DFT results

[hybrid DFT (HSE06)] C_Si near the SiO2/4H-SiC heterointerface, model 3 with both polar faces, a-SiO2/4H-SiC(0001) Si-face, interface 1, 1.7 Å into the a-SiO2, site bonded to 4 O (remark: one site in one model; a metastable level; this method missed its lab check): transition level above valence band of 4H-SiC (-1/-2) = 2.32 eV, transition level below conduction band of 4H-SiC (-1/-2) = 0.82 eV, transition level above valence band of amorphous SiO2 (-1/-2) = 4.89 eV, transition level below conduction band of amorphous SiO2 (-1/-2) = 2.58 eV